First-principles data

Within DD-PBE0, one N atom replacing one O atom in a-InGaZnO₄ at a reduced density of 5.53 g/cm³ (O site coordinated by two Zn (2.07, 2.17 Å) and two In (2.09, 2.15 Å) in the pristine host) (remark: a learned potential made the glass; not checked against measurements, and a related check on crystals missed; one site in one model) is found to have an energy change on filling the oxygen vacancy from ½N₂ (charge 0 before and -1 after, Fermi level at the conduction band edge, negative if favourable) of 0.30 eV and an energy change on filling the oxygen vacancy from ½N₂ (charge +2 before and -1 after, Fermi level at the conduction band edge, negative if favourable) of -0.91 eV.